Computed values

crystal & space group & system & functional & mean distance from As to its 9 nearest neighbours [Å] & mean distance from P to its 9 nearest neighbours [Å] \\
\hline
Sc2Hf4AsP & C2/m & 2 + 2 superlattice & r2SCAN & 2.824 & 2.774 \\